| Compound | Space group | System | Theory | Calculated VBM–CBM gap [eV] | experimental value |
|---|---|---|---|---|---|
| cubic BP | - | - | GW (G0W0@PBE) | 2.00 | band gap 2.0 eV (298 K) |
| CdBe3S4 | P3m1 | - | WC | 1.97 | - |
| CoAg3 | Pmm2 | +3% [100] uniaxial strain | WC | 0.00 | - |
| ordered Ba0.5Sr0.5TiO3 | P4mm | (001) biaxial strain, ε = +1.6% | PBE0+D3(BJ)-ATM | 3.96 | Ba0.5Sr0.5TiO3 (alloy, Pm-3m): optical gap 3.96 eV (film) |